Within DFT (r2SCAN), RuAl2 [Fddd] is found to have a ΔHf of -0.77 eV/atom. BaRhPdAs2 [I-4m2] was studied in DFT (PBEsol), where its D_calc equals 7.76 g cm⁻³ and its DOS at the Fermi level equals 0.86 per eV per atom. Cs₂AgGeBr₄Cl₂ [I4/mmm] was studied in anisotropic Eliashberg theory in r²SCAN, where its Tc within anisotropic Migdal-Eliashberg theory at the r2SCAN level equals 7.2 K. BiAlO4 [I41md] was studied in DFT (r2SCAN), where its net magnetization equals 0.00 μB per atom. LiCo₂P₂ [I4/mmm] was studied in DFT (r2SCAN) (remark: the magnetic order is undecided), where its site magnetic moment (max.) equals 0.17 μB, its μ0M equals 0.05 T, its abs((N_↑ − N_↓)/(N_↑ + N_↓)) at EF equals 23 % and its energy of the lowest non-ferromagnetic order relative to the ferromagnetic state equals 3 meV per magnetic atom. Ti2MnBe [Fm-3m] was studied in DFT (r2SCAN), where its net magnetization equals 0.00 μB per atom. Cs₂Se₂ [Immm] was studied in G0W0 from r²SCAN (with r²SCAN's spin-orbit coupling added), where its calculated spin-orbit-corrected G0W0 minimum direct gap equals 3.70 eV and its calculated G₀W₀+SOC gap difference Eg(direct) − Eg(fundamental) equals 0.17 eV. AgAsS2 [C2/c] was studied in r²SCAN+rVV10, where its ΔHf equals -0.15 eV/atom.